Calculated properties

- orthorhombic SrPbO3(001) [No. 62]: r2SCAN meta-GGA ionization potential (semilocal DFT) 6.15 eV, E_vac − E_CBM (semilocal DFT) 5.15 eV
- β-Zn2V2O7(110) [No. 12]: r2SCAN meta-GGA ionization potential (semilocal DFT) 7.53 eV, E_vac − E_CBM (semilocal DFT) 5.24 eV
- trigonal Li4Re2O9(0001) [No. 165]: r2SCAN meta-GGA ionization potential (semilocal DFT) 5.87 eV, E_vac − E_CBM (semilocal DFT) 3.24 eV